Calculated properties

formula & symmetry & case & method & remark & surface energy [J/m2] & observed \\
\hline
CsCd4As3(11-20) surface & R-3m, #166 & thickness t = 9.0 Å & PET-OMAD-S (machine-learned potential) & - & 0.37 & - \\
MgZn4S5(11-20) surface & R3m, #160 & thickness t = 3.9 Å & PBE & - & 0.33 & - \\
L12 MnPt3 & Pm-3m & (111) surface, 6.8 Å film & PBEsol & doubtful: it includes the strain energy of another functional's geometry & 2.17 & - \\
Li2VAlO4(100) surface & Pmmn, #59 & thickness t = 10.1 Å & PBE+U & doubtful: it includes the strain energy of another functional's geometry & 0.64 & - \\
CdZn4Se5(100) surface & I-4m2, #119 & thickness t = 8.2 Å & LDA & doubtful: it includes the strain energy of another functional's geometry & 0.48 & - \\
GeC5Si2(010) surface & Cm, #8 & thickness t = 6.0 Å & r²SCAN & - & 2.29 & - \\
K4ZnP2(11-20) surface & R-3m, #166 & thickness t = 13.9 Å & PET-OMat-S (machine-learned potential) & - & 0.27 & - \\
InGaSbAs(11-20) surface & R3m, #160 & thickness t = 8.6 Å & PBE+D3(BJ) & doubtful: it includes the strain energy of another functional's geometry & 0.65 & - \\
alpha-Ta2C & P-3m1 & (10-10) surface, 13.4 Å film & r²SCAN & - & 3.91 & - \\
stishovite (SiO2) & - & (100)-oriented surface, thickness t = 12.7 Å & PET-OMat-S (machine-learned potential) & - & 0.99 & SiO2 (amorphous): mean surface energy = 0.26 J/m² (296 K, total surface energy, anhydrous, heat of solution) \\
chalcopyrite CuGaSe2(110) surface & - & thickness t = 4.0 Å & MS2 & doubtful: it includes the strain energy of another functional's geometry & 0.32 & - \\
FeCo4 & Immm & (001) surface, 6.3 Å film & PET-OMat-S (machine-learned potential) & - & 2.43 & - \\
NiAl2(100) surface & C2/m, #12 & thickness t = 6.3 Å & LDA & doubtful: it includes the strain energy of another functional's geometry & 1.79 & - \\
PtGeSe(100) surface & Pca21, #29 & thickness t = 6.0 Å & PET-MAD-S 1.6 (machine-learned potential) & - & 0.65 & - \\
FeSi-type RuSi(001) surface & P213, #198 & thickness t = 21.3 Å & PBEsol & doubtful: it includes the strain energy of another functional's geometry & 2.42 & - \\
In2AsSb(11-20) surface & P3m1, #156 & thickness t = 9.1 Å & PBE & - & 0.29 & - \\
wurtzite ZnS(11-20) surface & - & thickness t = 7.6 Å & PBE & doubtful: it includes the strain energy of another functional's geometry & 0.36 & - \\
ZrOSe(100) surface & P4/nmm, #129 & thickness t = 9.1 Å & PET-OMat-S (machine-learned potential) & - & 0.82 & - \\
HInO2(100) surface & Pmn21, #31 & thickness t = 13.3 Å & r2SCAN+rVV10 & - & 1.57 & - \\
RuGe(110) surface & Pm-3m, #221 & thickness t = 6.4 Å & rev-vdW-DF2 & doubtful: it includes the strain energy of another functional's geometry & 1.47 & - \\
r-TiAl2(001) surface & - & thickness t = 12.1 Å & LDA & doubtful: it includes the strain energy of another functional's geometry & 1.84 & - \\
HfSiO4 & Cmmm & (010) surface, 12.9 Å film & LDA & - & 1.54 & - \\
SrCu2Ge2(100) surface & I4/mmm, #139 & thickness t = 6.3 Å & optB88-vdW & doubtful: it includes the strain energy of another functional's geometry & 1.08 & - \\
La2Ni2In(101) surface & P4/mbm, #127 & thickness t = 3.5 Å & r²SCAN & doubtful: it includes the strain energy of another functional's geometry & 1.05 & - \\